{"formula": "gaseous VEtCl3", "case": "name: trichloro(ethyl)vanadium", "xc": "r2SCAN-D4//ωB97X-D3(BJ)", "remark": "not checked against measurements", "VIE [eV]": 8.27, "adiabatic ionization energy [eV]": 8.13, "E(neutral) − E(anion) with both at the neutral equilibrium geometry [eV]": 2.42, "adiabatic EA [eV]": 2.89, "vertical detachment energy (VDE) of the anion [eV]": 3.25}
{"formula": "gaseous Ni(CO)(PH3)", "case": "name: carbonyl(phosphine)nickel", "xc": "r2SCAN-D4//ωB97X-D3(BJ)", "remark": "not checked against measurements; the double hybrid and the other functionals disagree", "VIE [eV]": 7.34, "adiabatic ionization energy [eV]": 7.25}
{"formula": "gaseous Ru(allyl)I(CO)2", "case": "name: (allyl)dicarbonyliodoruthenium", "xc": "B2GP-PLYP-D3(BJ)//ωB97X-D3(BJ)", "remark": "not checked against measurements", "VIE [eV]": 7.91, "adiabatic ionization energy [eV]": 7.82, "adiabatic EA [eV]": 2.05}
{"formula": "gaseous Se(iPr)Cl", "case": "name: chloro(isopropyl)selenium", "xc": "B2GP-PLYP-D3(BJ)//ωB97X-D3(BJ)", "remark": "not checked against measurements", "VIE [eV]": 8.57, "adiabatic ionization energy [eV]": 8.47, "E(neutral) − E(anion) with both at the neutral equilibrium geometry [eV]": 0.06, "adiabatic EA [eV]": 1.45}
{"formula": "gaseous SeCl4", "case": "name: selenium tetrachloride", "xc": "ωB97M-V//ωB97X-D3(BJ)", "remark": "not checked against measurements", "VIE [eV]": 10.36, "adiabatic ionisation energy (cation relaxes to weakly associated fragments) [eV]": 9.64, "E(neutral) − E(anion) with both at the neutral equilibrium geometry [eV]": 2.01, "vertical detachment energy (VDE) of the anion [eV]": 4.83}
{"formula": "gaseous GeH3(tBu)", "case": "name: (tert-butyl)germane", "xc": "CCSD(T)//ωB97X-D3(BJ)", "remark": "not checked against measurements", "VIE [eV]": 9.84, "adiabatic ionization energy [eV]": 8.86}
{"formula": "gaseous Ru(CO)2", "case": "name: dicarbonylruthenium", "xc": "CCSD(T)//ωB97X-D3(BJ)", "remark": "not checked against measurements", "VIE [eV]": 7.74, "adiabatic ionization energy [eV]": 7.63, "E(neutral) − E(anion) with both at the neutral equilibrium geometry [eV]": 1.02, "adiabatic EA [eV]": 1.32, "vertical detachment energy (VDE) of the anion [eV]": 2.13}
{"formula": "gaseous Ca(OH)2", "case": "name: dihydroxocalcium", "xc": "CCSD(T)//ωB97X-D3(BJ)", "remark": "not checked against measurements", "VIE [eV]": 9.99, "adiabatic ionization energy [eV]": 9.13, "adiabatic EA [eV]": 0.32, "vertical detachment energy (VDE) of the anion [eV]": 0.51}